- Bi2FeSbO8 (#65), (001) surface, outermost layer a half layer of FeO2, subsurface Bi: r2SCAN work function 5.79 eV
- YCoSi2 (#63), (001) surface, outermost layer YCoSi2, subsurface YCoSi2: r2SCAN work function 4.11 eV
- Ho2In (P63/mmc), (0001) surface, ending in half a plane of Ho over HoIn: r2SCAN work function 2.87 eV
- MoSi2-type Ti2Zn (#139), (001) surface, outermost layer Zn, subsurface Ti: r2SCAN work function 3.86 eV